Calculated properties

According to r2SCAN ΔSCF on r2SCAN+rVV10 geometries, a surface Ta atom (bonded to 10 Ta, and to O of the adsorbate; 0.1 Å above the adsorbate-free surface's top heavy atom; one of 3 alike) beside reacted CO2 (split into CO (on Ta) and O (on Ta)) on clean Ta(110) surface (θ = 0.81 nm⁻²) (remark: other products may be lower) has a Ta 4f7/2 binding energy (referenced to the Fermi level, calibrated to one measured line) of 22.24 eV, a Ta 4f7/2 BE shift from the substrate signal of 0.67 eV, a Ta 4f7/2 core-level shift excluding final-state screening, relative to the same line of the substrate of 0.75 eV and a core-hole screening contribution to the Ta 4f7/2 BE shift relative to the substrate signal of -0.08 eV.
According to RPBE ΔSCF on r2SCAN+rVV10 geometries, a surface Ta atom (bonded to 5 N, and to O of the adsorbate; 0.6 Å below the adsorbate-free surface's top heavy atom; one of 2 alike) beside intact adsorbed EtCOOH on TaN(100) (cubic, clean, distorted) (θ = 0.65 nm⁻²) (remark: its lab check passed, but had no case like this; the thin slab distorts; the surface is metastable, as it has a lower form; the slab is probably too thin, so it may be 0.4 eV off; its calibration, in a metal, may not carry over; at best metastable, as a reacted form is lower) has a Ta 4f7/2 binding energy (referenced to the Fermi level, calibrated to one measured line) of 23.76 eV.